Simulation summary

The [0-11] step (for a miscut toward (100)) on the (211) surface of tungsten (W) (Im-3m, No. 229) (obtained from the unreconstructed stepped (833) surface with single-layer steps and 10.0 Å terraces) was studied in GGA-PBEsol (remark: the same calculation in r2SCAN+rVV10 missed its lab check; depends on the convention for the terraces' area, here their perpendicular projection), where its step energy per repeat unit along the edge equals 658 meV and its step energy per unit length equals 147.4 meV/Å.
Within LDA on rescaled PBEsol geometries, the open step along [11-2] on the (111) surface of NiSi2 (fluorite structure, unreconstructed, terrace ending in a whole Si-Ni-Si layer, one layer high, from the vicinal (597) surface with terraces 13.3 Å wide, lowest-energy edge termination in PBEsol at midway chemical potentials, whose least coordinated atom is Si with 5 neighbours, stoichiometric) (remark: the same calculation in r2SCAN+rVV10 missed its lab check) is found to have a step energy per repeat unit along the edge of 1163 meV and a step energy per unit length of 177.0 meV/Å.
Within r2SCAN+rVV10 on rescaled PBEsol geometries, the [011]-oriented step edge on the (100) face of nickel (Ni) (Fm-3m, No. 225) (obtained from the unreconstructed stepped (7 -1 1) surface with single-layer steps and 8.6 Å terraces) (remark: this method missed its lab check) is found to have a step energy per repeat unit along the edge of 182 meV and a step energy per unit length of 74.3 meV/Å.